First-principles data

cubic CrFe₂Al in Fm3̄m / DFT (PBEsol) (remark: doubtful) / density of electronic states g(E) within roughly 0.4 eV on either side of the Fermi level 0.946 states/eV per atom / spin polarization ratio near the Fermi energy 61.23 %
trigonal Hf₂SeTe₃ in P3m1 / SCAN / density of electronic states g(E) within roughly 0.4 eV on either side of the Fermi level 0.274 states/eV per atom
NaCl-type lanthanum monotelluride, Sc dopant on a La site (Sc(La)), 1 of 16 replaced / r2SCAN meta-GGA / density of electronic states g(E) within roughly 0.4 eV on either side of the Fermi level 0.707 states/eV per atom
cubic Fe₇Co in Im3̄m / DFT (PBE) / density of electronic states g(E) within roughly 0.4 eV on either side of the Fermi level 0.905 states/eV per atom / spin polarization ratio near the Fermi energy 13.55 % / largest local magnetic moment (spin contribution) 2.253 μB